| crystal | space group | system | functional | remark | result |
|---|---|---|---|---|---|
| CaAuBiSe3 | No. 11 | (010) surface plane, slab thickness = 6.0 Å | HLE17 | - | IP 6.16 eV |
| TaRuO4 | No. 109 | (110) surface plane, slab thickness = 9.6 Å | MACE-MPA-0 (machine-learned potential) | - | surface energy 1.12 J/m^2 |
| fluorite-type nickel disilicide | - | nickel-site lead, sublattice concentration 1/16 | DFT (PBEsol) | - | DOS within ~0.4 eV of EF 0.375 states/eV per atom |
| SiGe | No. 11 | (010) surface plane, hydrogen-terminated film, 5.9 Å thick | DFT (PBEsol) | - | electron affinity χ 3.26 eV |
| TiMoAlC | No. 186 | neutral carbon antisite on the aluminum site, 32-atom supercell, elemental reference states | optB88-vdW | doubtful: it includes the strain energy of another functional's geometry | defect formation enthalpy ΔHf 3.85 eV |
| niobium dioxide | No. 14 | (001) surface plane, slab thickness = 10.1 Å | vdW-DF3-opt1 | - | IP 4.88 eV |
| Ti5Mo3 | No. 25 | - | DFT (r2SCAN) | - | DOS within ~0.4 eV of EF 1.341 states/eV per atom |
| orthorhombic lanthanum yttrium oxide | No. 62 | lanthanum-site cerium, sublattice concentration 1/8 | DFT (r2SCAN) | - | total spin moment per cell 1 μ_B; largest single-site spin moment (m_max) 0.959 μ_B |